monoclinic HfO2, In_Hf–V_O complex, q = +2, S = 1/2, 3-fold coordinated O site with a mean Hf–O distance of 2.08 Å, approximate C1 symmetry by HSE06 hybrid DFT -> net spin on all the Hf atoms -0.03 electrons, net spin on all the In atoms 0.00 electrons, net spin on all the O atoms 1.03 electrons